Ti4Mo (100) surface [I4/m], 10.7 Å thick by PBEsol -> surface formation energy 2.5 J m-2
Ba4Pt4Ga6SnPb [P1] by N12 (remark: doubtful: it includes the strain energy of another functional's geometry) -> enthalpy of formation -0.6 eV atom⁻¹
MgHg3STe3 [Amm2] by PBEsol -> bulk elastic modulus 43 GPa
AuIn8Bi2, (100) film, about 8 Å thick (on the ordered crystal's own axes), with Ag for the outermost In by HSE06 -> E_vac − EF 4.0 eV
IrNi3CuAl5 (110) surface [P4mm], 4.1 Å thick by r2SCAN+rVV10 -> E_vac − EF 4.9 eV
SnS [Amm2], Al substituting for Sn (4-fold site), 8.33% Al by r2SCAN+rVV10 -> near-Fermi-level density of states (DOS, window half-width ≈ 0.4 eV) 0.165 states/eV per atom
Mo2CrRuN4 [P-3m1], (10-10) surface, 12.2 Å film by PBEsol+DMFT -> maximum PM-phase persistent d-shell moment 1.415 Bohr magnetons, max. d-shell μ_inst 2.291 Bohr magnetons, quasiparticle mass enhancement 1/Z 1.815
NaIBr2 (11-20) surface [P6_3/mmc], 6.9 Å thick by LDA -> theoretical energy gap 1.2 eV
Zr4Mo4SiGe3 [Pm] by HSE06 (remark: doubtful: it includes the strain energy of another functional's geometry) -> enthalpy of formation -0.7 eV atom⁻¹
RuPtAl2 [P4/mmm] by PBEsol -> theoretical energy gap 0.0 eV
Mn4FeCo3Al4 [I4mm] by PBEsol -> magnetization M 0.6 μ_B/atom
LuCuO3 [Pnma], (100) surface, 12.2 Å film by r²SCAN -> ionization potential 6.2 eV
TiAu2Zn2 [Cmcm], (001) surface, 8.6 Å film by rev-vdW-DF2 (remark: doubtful: it includes the strain energy of another functional's geometry) -> surface formation energy 1.4 J m-2
TaFeB4 (11-20) surface [P6/mmm], 6.2 Å thick by r²SCAN -> theoretical energy gap 0.0 eV
NbCrTe5 (100) surface [P2_1/m], 8.8 Å thick by HSE06 -> near-Fermi-level density of states (DOS, window half-width ≈ 0.2 eV) 0.353 states/eV per atom, spin polarization near the Fermi level 53.32 %, maximum local spin moment 3.117 Bohr magnetons
UNCl (100) surface [P4/nmm], 15.3 Å thick by PBEsol+SOC -> surface formation energy 1.0 J m-2
Sc4RhNi2 (0001) surface [R-3m], 7.2 Å thick by r²SCAN -> E_vac − EF 2.7 eV
BSeS [P-1], antimony on the selenium site, 1-in-12 replacement by r2SCAN+D3(BJ) -> total magnetic moment per cell 1 Bohr magnetons, maximum local spin moment 0.178 Bohr magnetons
Ti3Zn2N [P4_132] by LDA -> near-Fermi-level density of states (DOS, window half-width ≈ 0.4 eV) 0.923 states/eV per atom
WRu2Ni2 [Fmm2] by rev-vdW-DF2 -> near-Fermi-level density of states (DOS, window half-width ≈ 0.4 eV) 1.243 states/eV per atom
VGe2O6 (001) surface [C2/c], 7.8 Å thick by PBEsol -> magnetization M 0.1 μ_B/atom
Pd8ZnIn2 [C2/m] by r2SCAN+SOC (remark: doubtful: it includes the strain energy of another functional's geometry) -> enthalpy of formation -0.4 eV atom⁻¹
TiMn2Pt3 [Cmmm], (010) surface, 5.9 Å film by r2SCAN+SOC (remark: not the ground state; doubtful) -> E_vac − EF 4.6 eV
Mg2NiCu [Fm-3m], gold on the copper site, 1-in-8 replacement by LAK -> near-Fermi-level density of states (DOS, window half-width ≈ 0.4 eV) 0.442 states/eV per atom
Ni3InN [Pm-3m], aluminum on the indium site, 1-in-8 replacement by SCAN+rVV10 (remark: doubtful: it includes the strain energy of another functional's geometry) -> ΔE_sub -0.8 eV
SrVCoP2 [I-4m2] by PBEsol (remark: without LO-TO splitting) -> highest-frequency Γ mode without LO–TO splitting 427 cm⁻¹
Mn2Fe5Co [R3m] by r²SCAN -> a-axis length 2.421 Å, unit-cell edge length c 47.48 Å
CaMg2Zn9 [C2/m], neutral Mg vacancy, 36-atom cell, from the pure elements by BEEF-vdW (remark: doubtful: it includes the strain energy of another functional's geometry) -> E_form 1.1 eV
Hf2ZnC (10-10) surface [P6_3/mmc], 11.2 Å thick by PBEsol -> E_vac − EF 4.0 eV
PdCu4Sb [F-43m], neutral antimony antisite on the copper site, 24-atom supercell by r²SCAN -> near-Fermi-level density of states (DOS, window half-width ≈ 0.4 eV) 0.268 states/eV per atom
FeCu8 (001) surface [I4/mmm], 3.5 Å thick by PBEsol (remark: not the ground state) -> magnetization M 0.3 μ_B/atom
Hf8C5N3 [R-3m], neutral carbon vacancy defect (site 1 of 3), supercell size: 32 atoms, reference: pure elements by r²SCAN -> E_form 2.2 eV